compound & space group & system & method & remark & m$_e$* [mₑ] \\
\hline
LiZn2ScO4 & Aem2 & - & r2SCAN & - & 0.48 \\
C$_2$H$_8$ClN$_5$O & P$\bar{1}$ & - & rVV10 & doubtful & 4.28 \\
CsNaO2 & C2/c & - & LAK & - & 0.74 \\
C$_{14}$H$_{18}$Br$_2$At$_2$N$_2$ & P$\bar{1}$ & pressurized to 4.5 GPa & r²SCAN+rVV10 & - & 3.39 \\
Li$_{10}$SnP$_2$S$_{12}$ & P4$_2$mc & - & HSE12s & - & 0.44 \\
Ba$_2$ZnO$_3$ & Immm & +2% strain along the [100] axis, no transverse cell relaxation & MGGAC & - & 0.64 \\
ordered K$_2$LiAl$_{0.5}$Ga$_{0.5}$P$_2$ & I222 & biaxially strained by -0.75% in the (001) plane & PBEsol & - & 0.70 \\
SbGaF$_6$ & R$\bar{3}$ & - & AM05 & doubtful & 0.85 \\
lithium niobite (LiNbO$_2$) & - & -3.6% strain along the [11$\bar{2}$0] axis, no transverse cell relaxation & TASK & - & 1.24 \\
Pb3HgSSe3 & Pm & - & LMBJ & - & 0.44 \\
Ca$_2$BiSbO$_6$ & C2/m & in the unit cell of Ba$_2$BiSbO$_6$ & PBEsol & - & 0.56 \\
BaScSnF & P4/nmm & - & r2SCAN & doubtful: two programs disagree under PBEsol & 1.04 \\